crystal  case  method  Eckart transmission coefficient at 100 °C for the highest-energy transition state of the singlet path  Eckart transmission coefficient at 200 °C for the highest-energy transition state of the singlet path  Eckart transmission coefficient at 300 °C for the highest-energy transition state of the singlet path  Eckart transmission coefficient at 400 °C for the highest-energy transition state of the singlet path
the gas-phase addition MoO2Cl2 + H2 → Mo(OH)2Cl2  -  ωB97M-V//ωB97X-D3(BJ)  450  12  4.1  2.6
the gas-phase reaction CoCp(CO) + cyclo[NHSiH2NHSiH2] → CoH(cyclo[NSiH2NHSiH2])Cp(CO)  second reactant: a molecular model of a silazane ring of two Si; surface modeled: silicon nitride  ωB97M-V//ωB97X-D3(BJ)  2.1  1.6  1.3  1.2